Calculated properties

Calculations on an isolated pair of neutral As and Cd atoms (lowest electronic state found, relative to the separate atoms) with scalar-relativistic PBE0 (remark: not checked against measurements) yield a pair potential V(r) at r = 2.2 Å of 0.612 eV, a pair potential V(r) at r = 2.4 Å of -0.004 eV and a pair potential V(r) at r = 2.6 Å of -0.261 eV.
With optB88-vdW//r2SCAN+rVV10, we obtain for a full inhibitor layer of benzoic acid (bound by PhCOOH + OH* → C7H5O2* + H2O) on amorphous SiO2 with 4.1 OH per nm² (1.45 nm² cell, 3.4 molecules per nm²) (remark: r2SCAN+rVV10 missed its lab check on layers' densities and losses; one patch of a glass that a learned potential made; the slab has a lower form) a mean ΔEr per molecule of -0.22 eV and a reaction energy for refilling the vacancy left by the most weakly bound molecule of -0.10 eV.
Calculations on an O atom (neighbours Ga at 1.91 Å (which has 5 O), Ga at 1.94 Å (5 O), Ga at 1.96 Å (5 O)) in non-crystalline Ga2O3 (defect-free, quenched sample 4, 1 eV broadening, energy scale calibrated to ZnO's measured peak) with r2SCAN with a full core hole (remark: not checked against measurements; a learned potential made the glass) yield an O K-edge absorption cross section at the 1st of 3 peaks of 1.36 Mb, an O K-edge XAS peak cross-section (peak 2 of 3) of 0.86 Mb and an absolute height of the 3rd of 3 oxygen K-edge absorption peaks of 0.65 Mb.
Calculations on the gas-phase reaction SnCl3(OPh) → SnCl3 + OPh with PBE0-D3(BJ) yield an interatomic distance from tin to the oxygen atom of the leaving ligand in the reactant of 1.947 Å, a cumulative Wiberg-Mayer bond order of the leaving ligand to the remaining fragment of 0.70, a reciprocal of the compliance constant of the bond that breaks of 322 N/m, a q_Bader(LG), reactant (LG = leaving group) of -0.59 e and a vertical bond dissociation energy, electronic energy only of 260 kJ mol⁻¹.
With r2SCAN, we obtain for S substituting for Mo at the metastable form of the coincidence interface of tetragonal MoSi2(110) with O-terminated α-quartz SiO2(0001) (most stable site, one solute atom per 1.59 nm², matched at 9:7 surface cells, rotated by 19°, SiO2 strained by 4.4% and 4%) (remark: an idealized interface, with no sites tried inside the SiO2; the partner has distorted; the clean interface may be only metastable; the host has moments that may be an artifact) a nearest Si neighbor distance of the S solute of 2.12 Å, a nearest Mo neighbor distance of the S solute of 2.63 Å, a Bader charge of the S solute of -1.20 e and an atomic volume of the S solute (Voronoi) of 20.4 Å³.
Calculations on a self-supporting film (orientation (0001), thickness 1.39 nm) of Co (P63/mmc, #194) (7 atomic layers) with PBEsol (remark: not checked against measurements) yield a per-atom excess energy E_exc vs. bulk (0 K) of 0.235 eV per atom and a (E − E_bulk)/A at 0 K (A the nominal surface area) of 2.53 J m-2.
Calculations on one Ar atom on free-standing monolayer 1H-MoS2 with O in place of one S of the upper face with r2SCAN+rVV10 (remark: r2SCAN+rVV10 missed its lab check on the few such cases measured) yield an adsorption energy (in its physisorption well on the upper side, negative if bound) of -0.144 eV.
Calculations on the gas-phase dissociative ionization e⁻ + MgCpBr → MgCp + Br⁺ + 2 e⁻ with PBE0-D3(BJ)//ωB97X-D3(BJ) (remark: not checked against measurements) yield a thermochemical threshold at 0 K of 15.94 eV.
With r2SCAN+rVV10, we obtain for the reaction Si(nBu)(OH)3 → Si(nBu)(OH)2* + OH* (Si(nBu)(OH)3 = butyltrihydroxysilane) on bare Cu(111) slab (0.88 nm² cell) a Si–O separation at the saddle point for the bond that breaks of 2.10 Å and a lower bound on the imaginary frequency of the transition state of 71 cm^-1.
Calculations on the gas-phase reaction GeMe3(SiCl3) → GeMe3 + SiCl3 with a collision-limit estimate on r2SCAN-D4//PBE0-D3(BJ) (remark: not checked against measurements) yield a log10 of an upper bound on the high-pressure rate constant in s⁻¹ at 200 °C of -13.7, a log10 of an upper bound on the high-pressure rate constant in s⁻¹ at 300 °C of -7.9 and a log10 of an upper bound on the high-pressure rate constant in s⁻¹ at 400 °C of -3.8.
With r2SCAN + T-matrix and Boltzmann transport, we obtain for the Si_As defect in GaAs (charge -1, no free-carrier scattering, 1e20 defects/cm³) (remark: this method missed its lab check on dopants that give free carriers) an average phonon-defect scattering rate at 0.5 THz due to the mass difference only of 0.0048 ns⁻¹, an average phonon-defect scattering rate at 1 THz due to the mass difference only of 0.083 ns⁻¹, an average phonon-defect scattering rate at 1.5 THz due to the mass difference only of 0.51 ns⁻¹, an average phonon-defect scattering rate at 2 THz due to the mass difference only of 2.8 ns⁻¹, an average phonon-defect scattering rate at 3 THz due to the mass difference only of 12 ns⁻¹ and an average phonon-defect scattering rate at 4 THz due to the mass difference only of 3.9 ns⁻¹.
Calculations on the etch step (*Si)2(*SiBr)SiBr + HBr(g) → (*Si)(*SiBr)SiBr2 + *SiH (HBr breaking the Si-Si back bond) on Si(100)-(2×1), with one Br on each dimer atom (1.18 nm² cell) with ωB97M-V//r2SCAN+rVV10 (remark: not checked against measurements) yield a ΔE_ads before reaction (negative if bound) of -0.20 eV and a minimum ΔE_rxn over the sites sampled (separated reactants → product) of 0.40 eV.